DFT results

Task: estimate the ωB97M-V//r²SCAN+rVV10 result for tricarbonyl(trimethylenemethane)ruthenium adsorbed on a full inhibitor layer of butylphosphonic acid (bound by BuPO3H2 + OH* → PC4H10O3* + H2O; 3.3 per nm²) on a-HfO₂ (6.7 OH/nm²) (in-plane cell area 1.19 nm²) (remark: not checked against measurements; one patch of a glass that a learned potential made).
Answer: energy of molecular adsorption, with negative values meaning bound -0.64 eV

Q: What does ωB97M-V//r²SCAN+rVV10 give for tricarbonyl(1,3-cyclohexadiene)ruthenium adsorbed on a full inhibitor layer of butanal (bound by butanal → C4H8O*; 0.9 per nm²) on a-Si₃N₄ slab terminated by NH₂ (4.3 nm⁻²) and NH (4.3 nm⁻²) (in-plane cell area 1.16 nm²) (remark: not checked against measurements; one patch of a glass that a learned potential made; the slab has a lower form)?
A: The energy of molecular adsorption, with negative values meaning bound is -0.88 eV.

Task: estimate the rev-vdW-DF2//r²SCAN+rVV10 result for tetrakis(dimethylamido)hafnium adsorbed on a full inhibitor layer of bis(dimethylamino)dimethylsilane (bound by SiMe2(NMe2)2 → SiC6H17N2* + ½ H2; 1.9 per nm²), less one molecule per cell, on clean Ru(0001) surface (in-plane cell area 1.57 nm²) (remark: not checked against measurements).
Answer: energy of molecular adsorption, with negative values meaning bound -1.01 eV

Q: What does optB88-vdW//r²SCAN+rVV10 give for MoCl5 adsorbed on a full inhibitor layer of tris(dimethylamino)(methyl)silane (bound by SiMe(NMe2)3 → SiC5H15N2* + C2H6N*; 1.3 per nm²), less one molecule per cell, on clean W(110) surface (in-plane cell area 1.48 nm²) (remark: not checked against measurements)?
A: The energy of molecular adsorption, with negative values meaning bound is -6.33 eV.

Task: estimate the HSE06-D3(BJ)//r²SCAN+rVV10 result for tetrakis(dimethylamido)zirconium adsorbed on amorphous Al2O3 with 7.2 OH per nm² (1.11 nm² cell) (remark: not checked against measurements; crowded by its periodic images; includes a surface proton's move; one patch of a glass that a learned potential made; the slab has a lower form).
Answer: energy of molecular adsorption, with negative values meaning bound -2.18 eV

Q: What does optB88-vdW//r²SCAN+rVV10 give for 3-hexyne adsorbed on methylated a-SiO₂ (SiOCH model) with 2.8 Si-CH₃ and 1.4 OH per nm² (in-plane cell area 1.45 nm²) (remark: not checked against measurements; one patch of a glass that a learned potential made; the slab may have a lower form)?
A: The energy of molecular adsorption, with negative values meaning bound is -0.94 eV.

Q: What does rev-vdW-DF2//r²SCAN+rVV10 give for MoO2Cl2 adsorbed on a full inhibitor layer of butylamine (bound by BuNH2 → C4H10N* + ½ H2; 5.6 per nm²) on TiN (100), bare (in-plane cell area 1.78 nm²) (remark: not checked against measurements; it binds more strongly between the inhibitors)?
A: The energy of molecular adsorption, with negative values meaning bound is -0.55 eV.

Task: estimate the optB88-vdW//r²SCAN+rVV10 result for MoOCl4 adsorbed on a full inhibitor layer of aniline (bound by aniline → C6H6N* + ½ H2; 2.6 per nm²), less one molecule per cell, on bare Mo(110) (1.54 nm² cell) (remark: not checked against measurements).
Answer: energy of molecular adsorption, with negative values meaning bound -5.56 eV